We ran PET-OMat-S (machine-learned potential) on orthorhombic AuSr₂Sb [Amm2, orthorhombic] and found that its bulk modulus B is 35 GPa.

When monoclinic ordered In₀.₅Al₀.₅S [C2/c, monoclinic] is calculated with SG4, the bulk modulus B is 24 GPa.

We ran PET-OMAD-S (machine-learned potential) on LaRhSi2 [R-3m] and found that its bulk modulus B is 116 GPa.

We ran SevenNet-l3i5+D3(BJ) (machine-learned potential) on monoclinic PbSnSr₂O₆ [Cm, monoclinic] and found that its bulk modulus B is 98 GPa.

When tetragonal AgAuSc [I4mm, tetragonal] is calculated with GGA-PBEsol, the bulk modulus B is 121 GPa.

We ran GGA-PBEsol on monoclinic ordered Sr₀.₂₅Ca₀.₇₅O₂ [P2, monoclinic] and found that its bulk modulus B is 90 GPa.

We ran GGA-PBEsol on rhombohedral ordered Cd₀.₇₅Hg₀.₂₅S₀.₅Te₀.₅ [R3m, rhombohedral] and found that its bulk modulus B is 48 GPa.

When tetragonal Pt₄Ru₂ScZr₅ [I4mm, tetragonal] is calculated with GGA-PBEsol, the bulk modulus B is 179 GPa.

We ran GGA-PBEsol on monoclinic ordered Ba₁.₅Sr₀.₅Ag₂Te₃ [Cm, monoclinic] and found that its bulk modulus B is 39 GPa.

When SrCaAuSb [F-43m] is calculated with MACE-MPA-0 (machine-learned potential), the bulk modulus B is 38 GPa.

We ran PET-OMat-S+D3(BJ) (machine-learned potential) on orthorhombic Al₂InP₂N [Imm2, orthorhombic] and found that its bulk modulus B is 98 GPa.

When monoclinic Ga₂AlZr₆C₃ [C2/m, monoclinic] is calculated with GGA-PBEsol, the bulk modulus B is 131 GPa.

We ran GGA-PBEsol on tetragonal CuAu₂Mo [P4mm, tetragonal] and found that its bulk modulus B is 199 GPa.

We ran GAM on trigonal IrLiS₂ [P3̄m1, trigonal] and found that its bulk modulus B is 71 GPa.

We ran GGA-PBEsol on cubic Sc₃MgC [Pm3̄m, cubic] and found that its bulk modulus B is 89 GPa.

We ran PET-MAD-S 1.6 (machine-learned potential) on AgY2Sc [P4/mmm] and found that its bulk modulus B is 52 GPa.